Computed values

[hybrid DFT (HSE06)] ordered SrSe0.8Te0.2 in I4/m, #87, S substitutional on Se (SSe), 1 in 16: substitution energy = -0.04 eV
[hybrid DFT (HSE06)] Cs2AuCdO in P-1: density of states within about 0.4 eV of the Fermi energy = 0.147 states/eV per atom
[MACE-MPA-0 (machine-learned potential)] CGaTi3 in P4/mbm, #127: formation energy from the elements = -0.65 eV atom⁻¹
[DFT (PBEsol)] LiMnNaS2 in P1, #1 (remark: doubtful: it relaxed to a cell whose proportions differ from the given one's by over 8%): maximum local spin moment = 3.900 μB
[HSE12s] ordered Hf0.5Ti2.5NbN4 in I4/mmm, #139, Fe substitutional on Ti (FeTi) (site 1 of 2), 10% Fe: maximum local spin moment = 3.542 μB
[HSE06+D3(BJ)] HfPtSe3Te in Cm, #8, 2D slab, 2 layers (remark: doubtful): ionization potential = 4.76 eV
[DFT (r2SCAN)] Se2Te2Ti3 in Pm, #6, Br substitutional on Se (BrSe) (site 2 of 4), 12.5% Br: density of states within about 0.4 eV of the Fermi energy = 0.642 states/eV per atom
[SevenNet-0 (machine-learned potential)] CuNiPtTa in I-4m2, #119, (100) facet, 5.7 Å film: surface energy per unit area = 1.70 J m-2